First-principles data

## rhombohedral CoTcO₃ (#148)
DFT (r2SCAN) results
density: 6.48 g/cm3
E_coh: 5.33 eV per atom

## orthorhombic K₂ReCl₂F₄ (#36)
DFT (r2SCAN) results
density: 3.42 g/cm3
energy above the convex hull of competing phases: 22 meV per atom
E_coh: 4.06 eV per atom

## Ga5Ge2 (Aea2)
DFT (r2SCAN) results
density: 4.93 g/cm3
energy above the convex hull of competing phases: 15 meV per atom
E_coh: 3.12 eV per atom

## Cr2Se2S (C2/c)
r²SCAN+rVV10 results
density: 5.20 g/cm3
energy above the convex hull of competing phases: 17 meV per atom
E_coh: 4.09 eV per atom

## monoclinic CuMn(CO₃)₂ (#12)
r²SCAN+U results
density: 3.43 g/cm3
energy above the convex hull of competing phases: 84 meV per atom

## orthorhombic ZrO(CO₃) (#61)
r²SCAN+rVV10 results
density: 4.37 g/cm3
energy above the convex hull of competing phases: 2 meV per atom
E_coh: 6.77 eV per atom

## triclinic Bi₂NbO₅ (#2)
r²SCAN+rVV10 results
density: 8.06 g/cm3
energy above the convex hull of competing phases: 33 meV per atom
E_coh: 5.28 eV per atom
total DOS at the Fermi energy: 0.03 per eV per atom

## rhombohedral KYSe₂ (#166)
r²SCAN+rVV10 results
density: 4.16 g/cm3
energy above the convex hull of competing phases: -205 meV per atom
E_coh: 4.73 eV per atom

## BaNiAlSi2 (R3m)
DFT (r2SCAN) results
density: 4.56 g/cm3
energy above the convex hull of competing phases: 83 meV per atom
E_coh: 4.39 eV per atom
total DOS at the Fermi energy: 0.39 per eV per atom

## CaMnSeO4 (P4/mmm)
r²SCAN+U results
density: 3.33 g/cm3
energy above the convex hull of competing phases: 391 meV per atom

## Zr4PtSi4 (C2/m)
DFT (r2SCAN) results
density: 7.12 g/cm3
energy above the convex hull of competing phases: 32 meV per atom
E_coh: 6.27 eV per atom
total DOS at the Fermi energy: 0.36 per eV per atom

## LaMn2P4 (I4/mmm)
DFT (r2SCAN) results
density: 5.08 g/cm3
energy above the convex hull of competing phases: 172 meV per atom
E_coh: 4.12 eV per atom
total DOS at the Fermi energy: 0.36 per eV per atom

## trigonal MnRuCu₃As (#156)
DFT (r2SCAN) results
density: 8.85 g/cm3
energy above the convex hull of competing phases: 176 meV per atom
E_coh: 4.03 eV per atom
total DOS at the Fermi energy: 0.45 per eV per atom

## rhombohedral Mg₂SeBr₂ (#166)
r²SCAN+rVV10 results
density: 3.97 g/cm3
energy above the convex hull of competing phases: 2 meV per atom
E_coh: 3.47 eV per atom

## orthorhombic ZnInHfN₃ (#29)
DFT (r2SCAN) results
density: 7.49 g/cm3
energy above the convex hull of competing phases: 36 meV per atom
E_coh: 4.88 eV per atom

## SrMo2O4 (Pmmn)
DFT (r2SCAN) results
density: 6.50 g/cm3
E_coh: 5.66 eV per atom
total DOS at the Fermi energy: 0.288 per eV per atom

## rhombohedral Ni₃SnTe₄ (#166)
r²SCAN+rVV10 results
density: 7.85 g/cm3
energy above the convex hull of competing phases: 121 meV per atom
E_coh: 3.68 eV per atom
total DOS at the Fermi energy: 0.55 per eV per atom

## orthorhombic WRuIr₂ (#63)
DFT (r2SCAN) results
density: 19.47 g/cm3
energy above the convex hull of competing phases: -23 meV per atom
E_coh: 7.49 eV per atom
total DOS at the Fermi energy: 0.39 per eV per atom

## Li6Ni2CuN3 (R-3)
DFT (r2SCAN) results
density: 3.45 g/cm3
energy above the convex hull of competing phases: 11 meV per atom
E_coh: 3.47 eV per atom
total DOS at the Fermi energy: 0.03 per eV per atom

## BaCu3NbO5 (P1), no spin
DFT (r2SCAN) results
density: 5.83 g/cm3
E_coh: 5.39 eV per atom

## tetragonal Ti₃Mn₂H₂ (#139)
DFT-PBEsol results
density: 5.88 g/cm3
energy above the convex hull of competing phases: 39 meV per atom
total DOS at the Fermi energy: 0.78 per eV per atom

## trigonal Mn₁₁Pb₂As₆ (#164)
DFT (r2SCAN) results
density: 6.69 g/cm3
energy above the convex hull of competing phases: 64 meV per atom
E_coh: 3.35 eV per atom
total DOS at the Fermi energy: 0.34 per eV per atom

## O1-CoO2 (P-3m1)
r²SCAN+U+rVV10 results
density: 5.11 g/cm3

## ReBr2Cl2 (Cmmm)
r²SCAN+rVV10 results
density: 5.52 g/cm3
energy above the convex hull of competing phases: 35 meV per atom
E_coh: 3.33 eV per atom

## tetragonal Ta₄Si (#84)
DFT (r2SCAN) results
density: 14.77 g/cm3
energy above the convex hull of competing phases: 131 meV per atom
E_coh: 7.56 eV per atom
total DOS at the Fermi energy: 1.02 per eV per atom

## monoclinic AuGaZrO₄ (#8)
DFT (r2SCAN) results
density: 7.79 g/cm3
energy above the convex hull of competing phases: 139 meV per atom
E_coh: 5.56 eV per atom

## monoclinic La₂(Te₂O₄)(SO₄)₂ (#14)
r²SCAN+rVV10 results
density: 4.96 g/cm3
energy above the convex hull of competing phases: 41 meV per atom
E_coh: 5.12 eV per atom

## YFeRu (Imma)
DFT (r2SCAN) results
density: 7.87 g/cm3
energy above the convex hull of competing phases: 3 meV per atom
E_coh: 5.24 eV per atom
total DOS at the Fermi energy: 0.73 per eV per atom

## tetragonal Tl₄SiO₄ (#82)
DFT (r2SCAN) results
density: 7.56 g/cm3
energy above the convex hull of competing phases: 68 meV per atom
E_coh: 4.16 eV per atom

## BaAg2SiS4 (I-42m)
DFT (r2SCAN) results
density: 4.58 g/cm3
energy above the convex hull of competing phases: -26 meV per atom
E_coh: 4.10 eV per atom

## monoclinic Nb₂WO₅I₆ (#5)
r²SCAN+D4 results
density: 5.30 g/cm3
energy above the convex hull of competing phases: 19 meV per atom

## tetragonal LaMnSi (#129)
DFT (r2SCAN) results
density: 5.54 g/cm3
energy above the convex hull of competing phases: -43 meV per atom
E_coh: 4.55 eV per atom